{"compound": "slab model of the monoclinic HfO2 (001) surface (P21/c, free-standing, 6 cation layers)", "system": "under +3% biaxial strain, clean surfaces", "method": "r²SCAN+rVV10", "remark": "not checked against measurements", "bulk stress σxx at the same strain (x along the 5.24 Å in-plane cell edge, tension positive) [GPa]": 11.70, "in-plane σ_bulk perpendicular to the 5.24 Å cell edge at the same strain (σ > 0 in tension) [GPa]": 13.73, "σ12 magnitude for bulk material strained to match the film (axis 1 along the 5.24 Å cell edge, axis 2 in-plane) [GPa]": 0.00, "surface stress f along the 5.24 Å cell axis (f > 0 for tension) [N/m]": -1.19, "surface stress component perpendicular to the 5.24 Å axis (positive in tension) [N/m]": -1.33, "magnitude of the shear component of the surface stress along the 5.24 Å axis [N/m]": 4.69}
{"compound": "free-standing (010) slab of polar orthorhombic (Pca21) ZrO2 with 6 cation layers", "system": "polar c axis, +3% in-plane biaxial strain, unpassivated", "method": "r²SCAN+rVV10", "remark": "not checked against measurements", "bulk stress σxx at the same strain (x along the 5.24 Å in-plane cell edge, tension positive) [GPa]": 10.51, "in-plane σ_bulk perpendicular to the 5.24 Å cell edge at the same strain (σ > 0 in tension) [GPa]": 8.65, "σ12 magnitude for bulk material strained to match the film (axis 1 along the 5.24 Å cell edge, axis 2 in-plane) [GPa]": 0.00}